At the ωB97M-V/SMD//B3LYP-D4 with no outer waters level, aqueous [Cr(H2O)6]²⁺ (octahedral, quintet) shows a lowest Cr–H2O bond order (Wiberg) of 0.11 and a largest Cr–O(water) Wiberg bond index of 0.25.